Computed values

Formula & Symmetry & Case & Method & Remark & Result \\
\hline
an adlayer of PF3 on Ir(111) & - & 1.03 nm² cell & rev-vdW-DF2 & - & ΔE$_{ads}$ per adsorbate (mean, 1.0 nm^-2, negative = exothermic) -1.96 eV; ΔE$_{ads}$ per adsorbate (mean, 1.9 nm^-2, negative = exothermic) -1.97 eV; ΔE$_{ads}$ per adsorbate (mean, 2.9 nm^-2, negative = exothermic) -1.98 eV; ΔE$_{ads}$ per adsorbate (mean, 3.9 nm^-2, negative = exothermic) -2.00 eV; ΔE$_{ads}$ per adsorbate (mean, 4.8 nm^-2, negative = exothermic) -1.77 eV; ΔE$_{ads}$ per adsorbate (mean, 5.8 nm^-2, negative = exothermic) -1.56 eV \\
thermal ALD growth of ruthenium on the Ru(10$\bar{1}$5) surface by sequential exposure to Ru(C$_{6}$H$_{6}$)(1,3-cyclohexadiene) and H$_{2}$O & - & doses: 10 Pa for 2 s then 100 Pa for 10 s, with 5 s purges, chd: 1,3-cyclohexadiene & a mean-field microkinetic model on rev-vdW-DF2 (worse than guessing on published processes) & this model missed its lab check; every site acts as a step edge in the model; the precursor already loosens a ligand as it lands; the model has no sink for the precursor's carbon, so any that stays limits growth; self-limited growth & net growth per cycle (GPC) of Ru at 300 °C 22 atoms/nm² \\
amorphous InGaZnO4 (cooled at 3 K/ps) & - & O atom (bonded to 2 In, 1 Ga and 1 Zn; 3.07 Å from the defect) at an O vacancy holding two H (charge 0; as two H on metals; the missing O was bonded to 2 In and 1 Ga; nearest metals Ga at 1.9 Å, In at 2.0 Å, In at 2.5 Å, Zn at 3.1 Å and Ga at 3.4 Å) & LAK on r²SCAN geometries & such values missed their lab check; a learned potential made the glass & ¹⁷O QCC (C_Q) -1.80 MHz \\
amorphous SiO2 with 4.1 OH per nm² & - & reaction OH* + phenol → OPh* + H2O, 1.45 nm² cell, gas at 10 Pa & transition-state theory on optB88-vdW//r²SCAN+rVV10 & not checked against measurements; one patch of a glass that a learned potential made; the slab has a lower form & E$_{a}$ for desorption of the gaseous product (Arrhenius, 250 °C) 0.46 eV; log10 of the desorption rate constant of the gaseous product in s⁻¹ at 250 °C 11.2 \\
β-Si$_{3}$N$_{4}$(0001) surface with 6.0 NH$_{2}$ and 6.0 NH groups per nm² & - & Cl atom (bonded to Hf) of intact adsorbed HfCl4, at a coverage of 0.67/nm² & r²SCAN ΔSCF on r²SCAN+rVV10 geometries & not checked against measurements & ΔBE(Cl 2p3/2) vs. Cl bonded to Hf in HfCl$_{4}$(g) -3.19 eV; initial-state term of ΔE$_{B}$(Cl 2p3/2) relative to Cl attached to Hf in HfCl$_{4}$ gas -2.25 eV; screening contribution to the Cl 2p3/2 binding energy shift with respect to Cl bound to Hf in gaseous HfCl$_{4}$ -0.94 eV \\
polar orthorhombic HfO$_{2}$ & Pca2$_{1}$ & N$_{O}$-V$_{O}$ complex, charge 0, spin 1/2, on the O site with 3 Hf at a mean 2.10 Å and the O site with 4 Hf at a mean 2.18 Å, about C1 symmetry, nucleus: O with 4 Hf at 2.13 to 2.29 Å, 2.13 Å from the atom with the most spin & HSE06 & the electron may be partly the host's own & p contribution to the site's PAW-sphere spin magnetisation 0.009 electrons \\
a shorted capacitor of wurtzite Al0.67Sc0.33N (0001) between Mo(110) electrodes & - & 8 cation planes thick, ordered alloy with zigzag chains of the rarer cation, bcc Mo strained to fit the film, abrupt single-domain model, with 2/3 N added for each outermost cation at its top interface, polarized away from the top interface & r²SCAN+rVV10 & not checked against measurements; an electrode reconstructed & mid-film out-of-plane polarization as a fraction of the bulk value 98 % \\
Mo (110), bare & - & reaction MoO2Cl2 → MoO2Cl* + Cl* at a full inhibitor layer of benzenethiol (bound by PhSH → C6H5* + S* + ½ H2; 2.0 per nm²), 1.54 nm² supercell, gas pressure 10 Pa & transition-state theory on r²SCAN+rVV10 & not checked against measurements; an upper limit; other bonds change too; with estimated vibrations & common logarithm of the net per-site reaction rate in s⁻¹ at 250 °C, competition from other reactions ignored 4.2; common logarithm of the net per-site reaction rate in s⁻¹ at 400 °C, competition from other reactions ignored 4.2; common logarithm of the net per-site reaction rate in s⁻¹ at 550 °C, competition from other reactions ignored 4.1 \\
cubic SrTiO3 & Pm-3m & interstitial Mo & r²SCAN with HSE06 band edges & a lower state may be missing; a further charge may be stable & upper limit of the stable charge-state range 6 e; lowest thermodynamically stable charge state 0.00 e \\
a-InGaZnO (In:Ga:Zn = 2:1:3) & - & Zn atom (bonded to 5 O; to 4 O without the defect; 3.57 Å from the defect) at an O vacancy (charge +2; the missing O was bonded to 2 In, 1 Ga and 1 Zn; nearest metals In at 2.2 Å, Ga at 2.3 Å, In at 2.3 Å, Zn at 2.9 Å and Zn at 3.4 Å) & HSE06 on r²SCAN geometries & such values missed their lab check; a learned potential made the glass; includes a lasting rearrangement of the glass & ⁶⁷Zn NQCC (C_Q) -34.0 MHz \\
a-InGaZnO (In:Ga:Zn = 2:2:1) & - & O atom (bonded to 2 In and 1 Zn at 1.97 to 2.15 Å), defect-free, melt-quenched sample 3 & LAK on r²SCAN geometries & such values missed their lab check; a learned potential made the glass & ¹⁷O QCC (C_Q) 3.85 MHz \\
single Co atom on suspended pristine graphene, 2% biaxial tension applied & - & adatom binding site, substrate supercell of 72 atoms & r²SCAN+rVV10 & - & work function on the side with the atom 4.13 eV \\